Calculated properties

At the DFT (PBE) level, thortveitite-type scandium disilicate (under biaxial strain of +2% in the (001) plane) shows a longest center-to-vertex distance in the Sc coordination polyhedron of 2.247 Å and a strain along the (001) plane normal of -1.967 %.
At the DFT (PBEsol) level, Sc2AlGaO6 (space group Cm) (at 12 GPa) shows a longest center-to-vertex distance in the Sc coordination polyhedron of 2.177 Å and a ΔV/V of -6.658 %.
According to DFT (r2SCAN), YSc4N5 (space group #71) (under biaxial strain of -0.8% in the (001) plane) has a longest center-to-vertex distance in the Sc coordination polyhedron of 2.330 Å and a strain along the (001) plane normal of 0.378 %.
At the DFT (PBE) level, Sc5AlN6 (space group C2/m) (-1% biaxial strain in the (001) plane) shows a longest center-to-vertex distance in the Sc coordination polyhedron of 2.305 Å and a strain along the (001) plane normal of 0.540 %.
At the DFT (r2SCAN) level, scandium tantalate (ScTaO4) (space group #36) (uniaxial [010] strain of +3%) shows a longest center-to-vertex distance in the Sc coordination polyhedron of 2.501 Å and a strain averaged over the two transverse directions of -0.892 %.
According to DFT (PBE), LaScSi2O7 (space group C2) (-3% biaxial strain in the (001) plane) has a longest center-to-vertex distance in the Sc coordination polyhedron of 2.223 Å and a strain along the (001) plane normal of 3.280 %.
According to DFT (PBE), YScSb4 (space group Amm2) (-2.4% biaxial strain in the (100) plane) has a longest center-to-vertex distance in the Sc coordination polyhedron of 3.237 Å.
According to DFT (PBE), Sc2PbS4 (space group #62) (uniaxial [001] strain of +3%) has a longest center-to-vertex distance in the Sc coordination polyhedron of 2.676 Å and a strain averaged over the two transverse directions of -0.930 %.
According to DFT (PBE), YScSi2O7 (space group #5) (under biaxial strain of -1.5% in the (001) plane) has a longest center-to-vertex distance in the Sc coordination polyhedron of 2.168 Å and a strain along the (001) plane normal of 1.568 %.
According to DFT (PBEsol), ordered Sc0.75Al0.25N (space group #12) (under biaxial strain of -1.6% in the (001) plane) has a longest center-to-vertex distance in the Sc coordination polyhedron of 2.251 Å and a strain along the (001) plane normal of 1.003 %.
According to DFT (PBE), ScPb2NbO6 (space group #38) (under biaxial strain of -4.5% in the (100) plane) has a longest center-to-vertex distance in the Sc coordination polyhedron of 2.219 Å and a strain along the (100) plane normal of 3.303 %.
According to DFT (r2SCAN), ordered In0.5Sc0.25Al0.25N (space group #8) (uniaxial [100] strain of -2%) has a longest center-to-vertex distance in the Sc coordination polyhedron of 2.151 Å and a strain averaged over the two transverse directions of 0.611 %.